HSE06 with spin-orbit coupling where it matters, over all directions predicts that SnGaAgSe$_{4}$ (I-4, No. 82) has a m$_{e}$* of 0.19 m₀.